Calculated properties

- Si: the Si(001) surface with 3 Al and 1 O added, structure 0a61dd: DFT-r2SCAN total energy change from the initial state -0.43 eV
- HfO2: polar orthorhombic HfO2 with 1 H added, in charge state +1, structure 107a22: PBEsol total energy change from the initial state -0.67 eV